Q: What does rev-vdW-DF2 give for an ordered monolayer of the phosphonic acid C6H7O3P (R-PO(OH)2 → RPO3* + H2, R = phenyl) on pristine (100) facet of Cu (remark: this kind of calculation missed its lab check)?
A: The surface coverage that minimizes the energy per molecule (out of 3.94, 4.51 and 5.26) is 3.94 molecules/nm².

Task: estimate the r²SCAN+rVV10 on rev-vdW-DF2 geometries result for an ordered monolayer of the thiol C10H5F17S (R-SH → RS* + H*, R = 1H,1H,2H,2H-perfluorodecyl, H* on a surface anion) on unmodified HfO$_2$(-111) in the monoclinic phase (remark: this kind of calculation missed its lab check; at one density or more, protons moved, so the layer isn't quite the equation's product).
Answer: optimal packing density in terms of energy per molecule, comparing 2.29 and 3.44 2.29 molecules/nm²